At the r2SCAN level, a Ga atom (bonded to 5 O; 3.86 Å from the defect) at interstitial H (charge -1; as H on metal; nearest metals Ga at 1.6 Å, Ga at 2.0 Å, Ga at 2.7 Å, Ga at 2.9 Å and Ga at 2.9 Å) in amorphous Ga2O3 (remark: not checked against measurements; a learned potential made the glass; usually not the lowest form at this charge; without the cell's charged background, about 0.2 eV higher per unit of positive charge; with the core hole its sign may differ) shows a Ga 1s binding energy shift in the initial-state approximation, relative to the Ga mean in the pristine film of -0.11 eV and an initial-state Ga 1s core-level binding energy shift relative to the same atom in the defect-free structure of -0.01 eV.

According to r2SCAN+rVV10//rev-vdW-DF2, the reaction AlH3(N(CH3)3)* → AlH2(N(CH3)3)* + H* on Al/Co-terminated CoAl(110) precovered with 3.3 CH2CHCH2 per nm² (supercell area of 0.91 nm²) (remark: the same calculation in rev-vdW-DF2 missed its lab check on clean surfaces' barriers; the slab's lower magnetic state isn't used) has an energy barrier for the surface reaction from the adsorbed initial state of 0.28 eV, an apparent activation energy relative to the gas-phase reactant of -3.04 eV and an E_TS(covered) − E_TS(clean), both relative to the gas phase of 0.83 eV.

According to PBE0-D3(BJ)//ωB97X-D3(BJ), the gas-phase dissociative ionization e⁻ + SeCl(NEt2) → Se(NEt2)⁺ + Cl + 2 e⁻ (remark: not checked against measurements) has a reaction threshold energy from thermochemistry at 0 K of 10.09 eV.

At the harmonic transition-state theory on r2SCAN+rVV10//rev-vdW-DF2 level, the formation of HCOO* and H* from HCOOH* on the Ru(10-15) slab with EtCp preadsorbed at a surface density of 1.8 nm⁻² (supercell area of 1.69 nm²) (remark: the same calculation in rev-vdW-DF2 missed its lab check on clean surfaces' barriers; an adsorbed state may be short-lived) shows a log10 k_f(200 °C) in s⁻¹ of 9.1, a log10 k_f(300 °C) in s⁻¹ of 9.9 and a log10 k_f(400 °C) in s⁻¹ of 10.4.

At the LAK ΔSCF on r2SCAN geometries level, a Ta atom (bonded to 5 N at 1.90 to 2.42 Å; 1.9 Å from the defect's centre; in the electrode's outer plane) at an O vacancy (2.0 Å into the amorphous HfO2 from the electrode's outer plane) in a stack of amorphous HfO2 sandwiched between TaN(001) electrodes with 4.8 additional O atoms/nm² (remark: atoms' shifts narrowly missed their lab check; one small model of the interface; the stack has a lower, rebuilt form; includes a wider rearrangement of the stack; atoms move off their sites) shows a ΔE_B(Ta 4f) relative to the same atom in the defect-free system of 0.20 eV.

According to LDA, europium-doped HfO2 in the polar Pca2_1 phase, Eu on 18.8% of cation sites with compensating V_O on 4.69% of O sites (zero stress, single Hf26Eu6O61 SQS, single domain, axis 1 ∥ long axis, axis 3 ∥ P (fluorite reference)) (remark: not checked against measurements; the polar phase is strongly distorted; a more distorted form of the stress-free polar phase is lower; functionals disagree widely) has an e33 piezoelectric coefficient of -1.31 C/m2.

According to PBEsol, layered hexagonal (held flat) Zn0.67Mg0.33O with uncompensated vacancies on 4.17% of the O sites (σ = 0, single SQS configuration, Zn32Mg16O46) (remark: not checked against measurements) has a ΔE relative to wurtzite of 64.6 meV per formula unit.

According to r2SCAN on r2SCAN+rVV10 geometries, a Si atom (in H3O2Si; bonded to 2 H and O, and to O of the surface) of the adsorbed product of the step O-SiH3* + H2O2 → O-SiH2(OOH)* + H2 (earlier: SiH3(NiPr2) binds at O-H and loses NiPr2 as HNiPr2) on hydroxylated α-cristobalite SiO2(101) (single silanols, 4.9 OH/nm²) (0.61 nm⁻² coverage) (remark: the product may have lower forms) has a ground-state Bader charge of Si of 2.93 e, an atoms-in-molecules (AIM) charge on Si with the core vacancy present and its charge counted of 2.61 e and an increase in the adsorbate's Bader electron population with the core hole (an overestimate of the charge transfer) of 0.23.

According to r2SCAN ΔSCF on r2SCAN+rVV10 geometries, an O atom (bonded to H and C, and to Hf of the surface; donating an H bond to O) of intact adsorbed MeOH on clean amorphous HfO2 surface (0.84 nm⁻² coverage) (remark: not checked against measurements; one small patch, and a learned potential made the glass; at best metastable, as a reacted form is lower) has an O 1s core-electron binding energy shift (ΔCEBE) relative to O bonded to H and C in an isolated methanol molecule of -0.22 eV, an initial-state part of the O 1s shift (relative to O bonded to H and C in gaseous MeOH) of 1.99 eV and a final-state (screening) part of the O 1s shift (relative to O bonded to H and C in gaseous MeOH) of -2.21 eV.

According to PBEsol ΔSCF on r2SCAN+rVV10 geometries, a Nb atom (bonded to 5 Cl, and to O of the surface) of intact adsorbed NbCl5 on OH- and H-passivated Si(100)-2×1 (one of each per dimer, OH lining one side of the row and H the other) (0.85 nm⁻² coverage) (remark: its lab check passed, but had no case like this; the surface is metastable, as it has a lower form; its calibration, in a metal, may not carry over; less sure, as electrons probably drifted into a level that the hole pulls down; less sure for a transition metal in a compound) has a Nb 3d5/2 core-level binding energy (CLBE, from the surface's pre-adsorption vacuum level, aligned to one measured peak) of 210.70 eV.

At the r2SCAN + one-dimensional multiphonon theory with HSE06 coupling level, a tellurium dopant on an oxygen site (Te_{O}) in zinc oxide (spin magnetic moments of 1 and 0 μB in charge states +1 and 0, respectively) (remark: other routes probably dominate; such values missed their lab check badly, and real capture can be far faster) shows an electron capture cross section by direct multiphonon emission at room temperature for the defect in charge state +1 of 3.7e-18 cm².

According to HSE06, an osmium dopant on a zirconium site (Os_{Zr}) in monoclinic zirconium dioxide (charge 0, spin 1, about C1 symmetry, nucleus: Os with 6 O at 1.92 to 2.15 Å, part of the defect and with the most spin) (remark: transition-metal guests' couplings missed their lab check; much of the isotropic part may be the PAW potential's error; the PAW potential made test molecules' isotropic parts too large; the orbital term is left out, and may be large; the isotropic part lacks core polarization; in a test radical the isotropic part was over 25% off the all-electron value) has a smallest-magnitude principal value of the ¹⁸⁹Os hyperfine tensor of -222 MHz, an osmium-189 hyperfine tensor eigenvalue with the second-largest absolute value of -355 MHz and a strongest principal component of the osmium-189 hyperfine interaction of -375 MHz.